First-principles data

LaThW2B8 in Amm2, -0.75% biaxial strain in the (001) plane
functional: r2SCAN+D3(BJ)-ATM+SOC
electronic density of states near the Fermi level (within about 0.4 eV): 0.226 states/eV per atom
strain energy: 2.035 meV per atom
mean in-plane stress (negative in compression): -4.003 GPa